Computed values

amorphous Ga-Zn mixed oxide with a molar Ga-to-Zn ratio of 2:1, Zn atom (neighbours O at 2.04, 2.06, 2.09, 2.16 and 2.19 Å; nearest metal Ga at 2.93 Å; 5.68 Å from the defect) at an O vacancy holding one H (charge 0; as H on metal; the missing O was bonded to 2 Ga and 1 Zn; nearest metals Ga at 1.8 Å, Ga at 2.0 Å, Zn at 2.4 Å, Ga at 3.6 Å and Ga at 3.6 Å); HSE06 on r²SCAN geometries (remark: not checked against measurements; a learned potential made the glass; it may ionize in a larger cell; the isotropic part lacks core polarization; this form is never the stable one in HSE06); ⁶⁷Zn Fermi contact coupling constant: 33.7 MHz; smallest-magnitude principal value of the ⁶⁷Zn hyperfine tensor: 32.7 MHz; ⁶⁷Zn hyperfine coupling A_yy (intermediate-magnitude principal value): 33.1 MHz; ⁶⁷Zn hyperfine principal value (largest in magnitude): 35.3 MHz
quartz (SiO2) (P3221, no. 154), Bi substituting for Si (Bi_Si), charge 0, spin 1/2, about C1 symmetry, nucleus: O with 1 Si at 1.62 Å and 1 Bi at 2.11 Å, with the most spin; DD-PBE0 on HSE06 geometries; isotropic part of the ¹⁷O hyperfine tensor: -91.9 MHz; uniaxial hyperfine constant b of the oxygen-17 nucleus (A∥ = a + 2b): -55.7 MHz; Voronoi spin population of the atom: 0.313 electrons
clean C54 TiSi2(001) surface, Ti atom (bonded to 4 F, and to 2 Si of the surface) of intact adsorbed TiF4, coverage 0.64 per nm²; RPBE ΔSCF on r²SCAN+rVV10 geometries (remark: its lab check passed, but had no case like this; the thin slab distorts; the surface is metastable, as it has a lower form; its calibration, in a metal, may not carry over; less sure for a transition metal in a compound); binding energy of the Ti 2p3/2 photoemission line (zero at the Fermi level, calibrated using one measured line): 455.57 eV
amorphous In-Ga-Zn oxide (In:Ga:Zn = 2:1:3), In atom (with a share of the trapped electrons; neighbours O at 2.07, 2.21, 2.27 and 2.46 Å; nearest metal Zn at 2.55 Å; 1.76 Å from the defect) at an O vacancy (charge 0; the missing O was bonded to 1 In and 2 Zn; nearest metals Zn at 1.2 Å, In at 1.8 Å, Zn at 2.5 Å, Zn at 3.3 Å and Zn at 3.3 Å); r2SCAN (remark: such values missed their lab check, which had only other elements; a learned potential made the glass; the sign means little, as η is near 1); nuclear quadrupole interaction constant C_Q(¹¹⁵In): 392 MHz; η (EFG): 0.91